1. AlGaPN [I-4m2]: hybrid DFT (HSE06) ΔEf 0.12 eV atom⁻¹
2. CaCdOSe [P63mc, #186]: hybrid DFT (HSE06) ΔEf -1.72 eV atom⁻¹
3. Cd3SSe2 [Cc, #9]: DFT-PBEsol ΔEf -0.59 eV atom⁻¹
4. NbLiCu4 [F-43m]: MS1 ΔEf 0.10 eV atom⁻¹
5. VPd2Pt [P4/mmm, #123]: rSCAN (remark: doubtful: it includes the strain energy of another functional's geometry) ΔEf -0.37 eV atom⁻¹
6. InGaGe2O7 [Imma]: hybrid DFT (HSE06) ΔEf -1.62 eV atom⁻¹
7. Y2Sc2InN5 [R3m, #160]: vdW-DF2 ΔEf -1.43 eV atom⁻¹
8. Zn2HfO4 [C2/m]: DFT-PBEsol ΔEf -2.34 eV atom⁻¹
9. Hf2TiFe6Sn3 [Immm]: DFT (LDA) (remark: doubtful: it includes the strain energy of another functional's geometry) ΔEf -0.39 eV atom⁻¹
10. SrLaAg2Ge2 [P-3m1]: r²SCAN+SOC ΔEf -0.61 eV atom⁻¹
11. NbFeCoSi [F-43m, #216]: DFT (LDA) (remark: doubtful: it includes the strain energy of another functional's geometry) ΔEf -0.44 eV atom⁻¹
12. Zn4OS3 [P-43m, #215]: SevenNet-0 (machine-learned potential) ΔEf -0.89 eV atom⁻¹
13. ZnP2 [I4122]: SOGGA ΔEf -0.15 eV atom⁻¹ [experiment: ZnP2 (phase not stated): formation enthalpy = -101.7 kJ/mol, or -0.3513 eV/atom (298 K)]
14. Ga2SnI6 [R3]: SCAN+rVV10 ΔEf -0.72 eV atom⁻¹
15. SnMoS3Te [P3m1]: DFT (LDA) (remark: doubtful: it includes the strain energy of another functional's geometry) ΔEf -0.48 eV atom⁻¹
16. MgCdSe2 [I-42d, #122]: DFT (LDA) ΔEf -0.89 eV atom⁻¹